Simulation summary

Pd3PtGe2Si2 (space group Pm) was studied in GGA-PBEsol, where its mean Pd–neighbor distance (10 nearest neighbors) equals 2.692 angstrom and its mean Pt–neighbor distance (10 nearest neighbors) equals 2.694 angstrom.
Within GGA-PBEsol, Pt3PdSi4 (space group P21/m) is found to have a mean Pd–neighbor distance (10 nearest neighbors) of 2.663 angstrom.
PdPtGe2 (space group Pmn21) was studied in GGA-PBEsol, where its mean Pd–neighbor distance (10 nearest neighbors) equals 2.728 angstrom.
PdPt7GeSi7 (space group P1) was studied in GGA-PBEsol, where its mean Pd–neighbor distance (10 nearest neighbors) equals 2.674 angstrom.
Within GGA-PBE, CoPdNi6Ge4Si4 (space group Cm) is found to have a mean Pd–neighbor distance (10 nearest neighbors) of 2.619 angstrom and a mean Co–neighbor distance (10 nearest neighbors) of 2.551 angstrom.